Formula, Case, Functional, Remark, Result
amorphous In-Ga oxide (In:Ga = 1:1), "O atom (bonded to 2 In and 1 Ga; 3.40 Å from the defect) at interstitial H (charge -1; as H on metal; nearest metals Ga at 1.5 Å, In at 2.3 Å, Ga at 3.2 Å, In at 3.3 Å and Ga at 3.3 Å)", HSE06 on r2SCAN geometries, such values missed their lab check; a learned potential made the glass; usually not the lowest form at this charge, quadrupole coupling C_Q of ¹⁷O 5.13 MHz
amorphous In-Ga-O with In:Ga = 2:1, "O atom (bonded to 3 In; 2.64 Å from the defect) at an O vacancy holding one H (charge -1; as H on metal; the missing O was bonded to 3 In and 1 Ga; nearest metals In at 1.9 Å, Ga at 2.1 Å, In at 2.1 Å, In at 2.6 Å and In at 3.3 Å)", HSE06 on r2SCAN geometries, "such values missed their lab check; a learned potential made the glass; the structure isn't a minimum in HSE06; it may ionize in a larger cell; metals trap two of the electrons, and in HSE06 such forms are almost never as stable as charge +1", quadrupole coupling C_Q of ¹⁷O 4.59 MHz
amorphous In-Zn-O with In:Zn = 1:5, "O atom (bonded to 2 In and 1 Zn; 3.92 Å from the defect) at interstitial H (charge -1; as a hydroxyl; nearest metals Zn at 2.4 Å, Zn at 2.5 Å, Zn at 2.7 Å, Zn at 2.8 Å and Zn at 2.8 Å)", LAK on r2SCAN geometries, "such values missed their lab check; a learned potential made the glass; it may ionize in a larger cell; metals trap two of the electrons, and in HSE06 such forms are almost never as stable as charge +1", quadrupole coupling C_Q of ¹⁷O 4.87 MHz
amorphous Ga-Zn-O with Ga:Zn = 1:1, "O atom (bonded to 1 Ga and 3 Zn; 3.65 Å from the defect) at an O vacancy with one H 2.2 Å away (charge -1; as H on metal; the missing O was bonded to 1 Ga and 3 Zn; the metals nearest to the vacant site are Zn at 1.5 Å, Zn at 1.9 Å, Zn at 2.1 Å, Ga at 2.3 Å and Ga at 3.4 Å)", HSE06 on r2SCAN geometries, such values missed their lab check; a learned potential made the glass; the structure isn't a minimum in HSE06; metals trap two of the electrons, quadrupole coupling C_Q of ¹⁷O 3.15 MHz
"In-Ga-Zn oxide (amorphous, 3:1:1 metal atomic ratio)", "O atom (bonded to 3 In and 1 Zn; 3.38 Å from the defect) at an O vacancy (charge 0; the missing O was bonded to 2 In and 2 Zn; nearest metals Zn at 1.6 Å, Zn at 1.8 Å, In at 1.8 Å, In at 2.5 Å and Zn at 3.7 Å)", r2SCAN, such values missed their lab check; a learned potential made the glass, quadrupole coupling C_Q of ¹⁷O -1.34 MHz; field-gradient asymmetry η 0.78
"In-Ga-Zn oxide (amorphous, 4:1:1 metal atomic ratio)", "O atom (bonded to 2 In and 1 Ga; to 3 In and 1 Ga without the defect; 3.33 Å from the defect) at an O vacancy with one H 4.1 Å away (charge -1; as H on metal; the missing O was bonded to 3 In and 1 Ga; the metals nearest to the vacant site are In at 1.6 Å, In at 1.7 Å, In at 2.5 Å, In at 3.3 Å and In at 3.4 Å)", LAK on r2SCAN geometries, "such values missed their lab check; a learned potential made the glass; it may ionize in a larger cell; metals trap two of the electrons, and in HSE06 such forms are almost never as stable as charge +1", quadrupole coupling C_Q of ¹⁷O -2.78 MHz
"In-Ga-Zn oxide (amorphous, 5:1:3 metal atomic ratio)", "O atom (bonded to 1 In and 3 Zn; 2.78 Å from the defect) at interstitial H (charge +1; as a hydroxyl; nearest metals Zn at 2.4 Å, Zn at 2.5 Å, Zn at 2.5 Å, In at 2.6 Å and In at 2.7 Å)", r2SCAN, such values missed their lab check; a learned potential made the glass; the structure isn't a minimum in HSE06; includes a lasting rearrangement of the glass, quadrupole coupling C_Q of ¹⁷O -2.05 MHz; field-gradient asymmetry η 0.47
amorphous In-Zn-O with In:Zn = 5:1, "O atom (bonded to 4 In; 3.35 Å from the defect) (the higher in coupling of 2 such) at an O vacancy with one H 3.7 Å away (charge -1; as H on metal; the missing O was bonded to 3 In; the metals nearest to the vacant site are In at 1.9 Å, In at 2.0 Å, In at 2.4 Å, In at 2.7 Å and Zn at 4.0 Å)", r2SCAN, "such values missed their lab check; a learned potential made the glass; the structure isn't a minimum in HSE06; it may ionize in a larger cell; metals trap two of the electrons, and in HSE06 such forms are almost never as stable as charge +1", quadrupole coupling C_Q of ¹⁷O 2.80 MHz; field-gradient asymmetry η 0.30
amorphous In-Ga-Zn oxide (In:Ga:Zn = 1:1:2), "O atom (bonded to 2 Ga and 1 Zn at 1.81 to 1.92 Å), defect-free, quenched sample 8", r2SCAN with semicore states, such values missed their lab check; a learned potential made the glass, quadrupole coupling C_Q of ¹⁷O 3.57 MHz
amorphous In-Ga-Zn oxide (In:Ga:Zn = 5:1:6), "O atom (bonded to 1 In, 1 Ga and 2 Zn; 2.30 Å from the defect) at interstitial H (charge -1; as a hydroxyl; nearest metals Zn at 2.4 Å, Zn at 2.4 Å, Zn at 2.4 Å, Ga at 2.6 Å and In at 2.7 Å)", r2SCAN, "such values missed their lab check; a learned potential made the glass; it may ionize in a larger cell; metals trap two of the electrons, and in HSE06 such forms are almost never as stable as charge +1; includes a lasting rearrangement of the glass", quadrupole coupling C_Q of ¹⁷O -2.10 MHz; field-gradient asymmetry η 0.22
"In-Ga-Zn oxide (amorphous, 3:2:1 metal atomic ratio)", "O atom (bonded to 2 In and 1 Ga; 3.00 Å from the defect) at an O vacancy holding two H (charge +2; as one H on metal and a hydroxyl; the missing O was bonded to 3 In and 1 Ga; nearest metals In at 2.1 Å, In at 2.2 Å, Ga at 2.4 Å, In at 2.4 Å and Ga at 3.7 Å)", r2SCAN, such values missed their lab check; a learned potential made the glass, quadrupole coupling C_Q of ¹⁷O 5.12 MHz; field-gradient asymmetry η 0.54
amorphous In-Ga-O with In:Ga = 1:2, "O atom (bonded to 1 In and 2 Ga at 1.81 to 2.21 Å), non-defective cell, melt-quench realization 6", LAK on r2SCAN geometries, such values missed their lab check; a learned potential made the glass, quadrupole coupling C_Q of ¹⁷O 5.04 MHz
amorphous Ga-Zn-O with Ga:Zn = 1:2, "O atom (bonded to 1 Ga and 3 Zn; 3.27 Å from the defect) at an O vacancy holding two H (charge +2; as one H on metal and a hydroxyl; the missing O was bonded to 2 Ga and 1 Zn; nearest metals Ga at 1.9 Å, Ga at 1.9 Å, Ga at 2.9 Å, Zn at 3.0 Å and Zn at 3.3 Å)", r2SCAN, such values missed their lab check; a learned potential made the glass, quadrupole coupling C_Q of ¹⁷O 1.52 MHz; field-gradient asymmetry η 0.28
amorphous In-Ga-O with In:Ga = 3:1, "O atom (bonded to 3 In and 1 Ga; to 2 In and 1 Ga without the defect; 3.50 Å from the defect) at an O vacancy holding two H (charge 0; as two H on metals; the missing O was bonded to 3 In and 1 Ga; nearest metals In at 2.1 Å, Ga at 2.2 Å, In at 2.3 Å, In at 2.4 Å and In at 3.3 Å)", LAK on r2SCAN geometries, such values missed their lab check; a learned potential made the glass, quadrupole coupling C_Q of ¹⁷O -3.40 MHz
"In-Ga-Zn oxide (amorphous, 1:2:1 metal atomic ratio)", "O atom (bonded to 3 In and 1 Zn at 1.95 to 2.33 Å), non-defective cell, melt-quench realization 6", r2SCAN with semicore states, such values missed their lab check; a learned potential made the glass, quadrupole coupling C_Q of ¹⁷O 3.02 MHz
"In-Ga-Zn oxide (amorphous, 2:1:3 metal atomic ratio)", "O atom (bonded to 2 In, 1 Ga and 1 Zn at 1.82 to 2.63 Å), non-defective cell, melt-quench realization 3", LAK on r2SCAN geometries, "such values missed their lab check; a learned potential made the glass; the sign means little, as η is near 1", quadrupole coupling C_Q of ¹⁷O -3.07 MHz
a-Ga2O3, "O atom (bonded to 3 Ga; 2.75 Å from the defect) at an O vacancy holding two H (charge +2; as one H on metal and a hydroxyl; the missing O was bonded to 3 Ga; nearest metals Ga at 1.8 Å, Ga at 1.9 Å, Ga at 2.3 Å, Ga at 3.0 Å and Ga at 3.7 Å)", HSE06 on r2SCAN geometries, such values missed their lab check; a learned potential made the glass, quadrupole coupling C_Q of ¹⁷O 5.03 MHz
"In-Ga-Zn oxide (amorphous, 10:1:1 metal atomic ratio)", "O atom (bonded to 3 In; 3.51 Å from the defect) at an O vacancy holding two H (charge 0; as two H on metals; the missing O was bonded to 2 In and 1 Ga; nearest metals In at 1.8 Å, In at 2.1 Å, Ga at 2.9 Å, In at 3.2 Å and In at 3.5 Å)", LAK on r2SCAN geometries, such values missed their lab check; a learned potential made the glass, quadrupole coupling C_Q of ¹⁷O 4.61 MHz
amorphous Ga-Zn-O with Ga:Zn = 5:1, "O atom (bonded to 3 Ga; 3.37 Å from the defect) at an O vacancy (charge 0; the missing O was bonded to 3 Ga; nearest metals Ga at 1.5 Å, Ga at 1.7 Å, Ga at 2.9 Å, Ga at 3.0 Å and Zn at 3.5 Å)", HSE06 on r2SCAN geometries, such values missed their lab check; a learned potential made the glass, quadrupole coupling C_Q of ¹⁷O -3.39 MHz
amorphous Ga-Zn oxide (Ga:Zn = 2:1), "O atom (bonded to 1 Ga and 2 Zn; 2.88 Å from the defect) at an O vacancy holding one H (charge +1; as H on metal; the missing O was bonded to 3 Ga; nearest metals Ga at 1.6 Å, Ga at 2.2 Å, Ga at 2.7 Å, Zn at 3.2 Å and Ga at 3.5 Å)", r2SCAN, such values missed their lab check; a learned potential made the glass, quadrupole coupling C_Q of ¹⁷O 4.81 MHz; field-gradient asymmetry η 0.67
amorphous Ga-Zn-O with Ga:Zn = 1:5, "O atom (bonded to 2 Ga and 1 Zn; to 2 Ga and 2 Zn without the defect; 2.58 Å from the defect) at an O vacancy (charge +2; the missing O was bonded to 1 Ga and 2 Zn; nearest metals Zn at 1.8 Å, Zn at 1.8 Å, Ga at 2.9 Å, Zn at 3.1 Å and Zn at 3.5 Å)", HSE06 on r2SCAN geometries, "such values missed their lab check; a learned potential made the glass; the sign means little, as η is near 1", quadrupole coupling C_Q of ¹⁷O -4.47 MHz
"In-Ga-Zn oxide (amorphous, 1:4:1 metal atomic ratio)", "O atom (bonded to 2 In and 1 Ga; 3.68 Å from the defect) at an O vacancy (charge 0; the missing O was bonded to 3 Ga; nearest metals Ga at 1.4 Å, Ga at 1.7 Å, Ga at 2.0 Å, Ga at 3.3 Å and Ga at 3.7 Å)", HSE06 on r2SCAN geometries, "such values missed their lab check; a learned potential made the glass; includes a lasting rearrangement of the glass; the sign means little, as η is near 1", quadrupole coupling C_Q of ¹⁷O -3.43 MHz
amorphous In-Ga-O with In:Ga = 1:5, "O atom (bonded to 3 Ga at 1.85 to 1.93 Å) (the higher in coupling of 2 such), non-defective cell, melt-quench realization 8", r2SCAN with semicore states, such values missed their lab check; a learned potential made the glass, quadrupole coupling C_Q of ¹⁷O 6.00 MHz
amorphous In-Zn-O with In:Zn = 2:1, "O atom (bonded to 2 In and 2 Zn; 3.10 Å from the defect) at an O vacancy (charge +2; the missing O was bonded to 1 In and 3 Zn; nearest metals Zn at 1.9 Å, Zn at 2.3 Å, Zn at 2.4 Å, In at 2.5 Å and In at 3.3 Å)", r2SCAN, such values missed their lab check; a learned potential made the glass, quadrupole coupling C_Q of ¹⁷O 1.51 MHz; field-gradient asymmetry η 0.39